DFT results

formula & system & functional & remark & lower bound on log10(r$_{uptake}$ on Cu(111) / r$_{uptake}$ on SiO$_{2}$) at 350 °C & upper bound of log_10(r_Cu(111)/r_SiO$_{2}$), r = uptake rate, at 350 °C \\
\hline
clean Cu(111) compared with amorphous SiO$_{2}$ with an OH density of 4.1 nm⁻² & initial uptake of bis(N,N'-diisopropylacetamidinato)manganese with no inhibitor, precursor at 10 Pa & transition-state theory on rev-vdW-DF2//r2SCAN+rVV10 (no better than guessing on published processes) & this method missed its lab check on sticking probabilities; first steps on ideal surfaces, not a film's selectivity; one patch of a glass that a learned potential made; the limits are for a further step that takes 1 s or no time; the slab has a lower form; this approach missed its lab check on selectivity; uptake on Cu(111) may be too high; uptake on SiO2 may be too high & -1.6 & 0.0 \\